DFT results

crystal; symmetry; method; optical reflectance for 589 nm light [%]; refractive index at a wavelength of 589 nm; 589 nm extinction coefficient; refractive index at a wavelength of 193 nm; 193 nm extinction coefficient
TiWPd₂Si₂; P2₁/m; GGA-PBEsol; 52.83; 3.346; 3.080; 1.814; 2.177